Calculated properties

Calculations on orthorhombic Ba2Si3Ge(010) surface (No. 44) (slab thickness = 9.4 Å) with SevenNet-l3i5 (machine-learned potential) yield a surface energy σ of 0.46 J m-2. Calculations on the (11-20) surface of LaNi2Si (R-3m) (8.0 Å film) with PBEsol yield a surface energy σ of 1.62 J m-2. Calculations on the (100) surface of Ge2SiC (Pmn21) (4.6 Å film) with LDA (remark: doubtful: it includes the strain energy of another functional's geometry) yield a surface energy σ of 1.59 J m-2. Calculations on the (110) surface of BiTaO4 (I41/amd) (5.3 Å film) with revPBE (remark: doubtful: it includes the strain energy of another functional's geometry) yield a surface energy σ of 0.44 J m-2. Calculations on monoclinic CoNiAl5(010) surface (No. 8) (slab thickness = 5.6 Å) with PBEsol yield a surface energy σ of 1.38 J m-2. Calculations on hexagonal magnesium sulfide(10-10) surface (No. 186) (slab thickness = 7.0 Å) with r2SCAN (remark: doubtful: it includes the strain energy of another functional's geometry) yield a surface energy σ of 0.69 J m-2. Calculations on tetragonal Pt2GeSi(110) surface (No. 99) (slab thickness = 4.9 Å) with PBEsol yield a surface energy σ of 0.82 J m-2. Calculations on tetragonal lead iodide(001) surface (No. 136) (slab thickness = 9.5 Å) with PBEsol yield a surface energy σ of 0.16 J m-2. With PBE, we obtain for hexagonal MnCo(11-20) surface (No. 187) (slab thickness = 4.9 Å) (remark: doubtful: it includes the strain energy of another functional's geometry) a surface energy σ of 3.30 J m-2. With PBE+D3(BJ), we obtain for the (001) surface of rock-salt ZnO (Fm-3m) (4.3 Å film) a surface energy σ of 0.95 J m-2. Calculations on D022 titanium trialuminide(100) surface (No. 139) (slab thickness = 9.6 Å) with LDA (remark: doubtful: it includes the strain energy of another functional's geometry) yield a surface energy σ of 2.10 J m-2. With MEAM (force field), we obtain for trigonal MnCo2(0001) surface (No. 164) (slab thickness = 11.9 Å) a surface energy σ of 1.79 J m-2. With PBE, we obtain for rhombohedral Cu5Zn2(11-20) surface (No. 166) (slab thickness = 5.3 Å) a surface energy σ of 1.30 J m-2. Calculations on B1 indium nitride(001) surface (slab thickness = 4.6 Å) with PBE (remark: doubtful: it includes the strain energy of another functional's geometry) yield a surface energy σ of 0.77 J m-2. Calculations on tetragonal YInN2(110) surface (No. 123) (slab thickness = 7.2 Å) with vdW-DF-cx (remark: doubtful: it includes the strain energy of another functional's geometry) yield a surface energy σ of 1.20 J m-2. Calculations on the (11-20) surface of theta-TaN (P-6m2) (8.8 Å film) with PW91 (remark: doubtful: it includes the strain energy of another functional's geometry) yield a surface energy σ of 3.09 J m-2. Calculations on the (11-20) surface of Ga2AlAs3 (P3m1) (4.0 Å film) with WC (remark: doubtful: it includes the strain energy of another functional's geometry) yield a surface energy σ of 0.62 J m-2. With LDA, we obtain for cubic nickel disilicide(111) surface (No. 225) (slab thickness = 6.3 Å) (remark: doubtful: it includes the strain energy of another functional's geometry) a surface energy σ of 1.31 J m-2. Calculations on the (001) surface of Mn2Fe3 (C2/m) (4.4 Å film) with MEAM (force field) yield a surface energy σ of 2.05 J m-2. With PBE, we obtain for the (11-20) surface of ZnHgSTe (P3m1) (6.5 Å film) a surface energy σ of 0.16 J m-2. When ZrO2 (monoclinic, P21/c) is measured, the mean surface energy is 1.9 J/m² (surface enthalpy, derived from experimental data). With PBEsol, we obtain for orthorhombic zirconia(100) surface (No. 29) (slab thickness = 13.1 Å) (remark: doubtful: the cells may differ in a second way, such as a distortion that only some of them made, so their differences needn't come from the stated change) a surface energy σ of 1.45 J m-2. Calculations on orthorhombic NbIrGe(010) surface (No. 62) (slab thickness = 5.9 Å) with revPBE (remark: doubtful: it includes the strain energy of another functional's geometry) yield a surface energy σ of 2.19 J m-2. With SevenNet-0 (machine-learned potential), we obtain for γ-TaNO(001) surface (slab thickness = 19.2 Å) a surface energy σ of 1.06 J m-2. Experiment gives Ag (Fm-3m) a mean surface energy of 1.14 J/m². With LDA, we obtain for hcp silver(11-20) surface (slab thickness = 5.9 Å) (remark: doubtful: it includes the strain energy of another functional's geometry) a surface energy σ of 1.33 J m-2. Calculations on trigonal InGa2As2Bi(11-20) surface (No. 156) (slab thickness = 8.6 Å) with PBE+D3(BJ) (remark: doubtful: it includes the strain energy of another functional's geometry) yield a surface energy σ of 0.46 J m-2. With PBEsol, we obtain for trigonal MgNi2O3(10-10) surface (No. 164) (slab thickness = 5.1 Å) (remark: doubtful) a surface energy σ of 1.73 J m-2. Calculations on the (11-20) surface of RuWN2 (P3m1) (4.2 Å film) with PBE (remark: doubtful: it includes the strain energy of another functional's geometry) yield a surface energy σ of 1.40 J m-2. Calculations on hexagonal HfAl(11-20) surface (No. 187) (slab thickness = 10.7 Å) with RPBE (remark: doubtful: it includes the strain energy of another functional's geometry) yield a surface energy σ of 1.28 J m-2. With RPBE, we obtain for rhombohedral NaMoO2(11-20) surface (No. 166) (slab thickness = 7.1 Å) (remark: doubtful: it includes the strain energy of another functional's geometry) a surface energy σ of 0.84 J m-2. As measured, Si3N4 (phase not stated) has a mean surface energy of 1.8 J/m² (clean powder). With SevenNet-0 (machine-learned potential), we obtain for beta-silicon nitride(0001) surface (slab thickness = 5.9 Å) a surface energy σ of 2.64 J m-2. Calculations on B1 yttrium monosulfide(001) surface (slab thickness = 21.8 Å) with PBEsol yield a surface energy σ of 0.70 J m-2. With SevenNet-l3i5 (machine-learned potential), we obtain for tetragonal gallium phosphate(100) surface (No. 82) (slab thickness = 7.4 Å) a surface energy σ of 0.86 J m-2.